According to PBEsol on r²SCAN geometries, the recoil ejection of Hf from the surface of reconstructed, initially unterminated m-HfO₂(001) with S substituting for O (0.9 per nm²) (Hf kicked along the outward surface normal, bonded by 5 Hf-O and 1 Hf-S bonds, 0.88 Å beneath the topmost atom, 1.06 nm² supercell, T = 0 K) (remark: not checked against measurements) has an unrelaxed removal energy of neutral Hf (all atoms fixed) of 23.46 eV.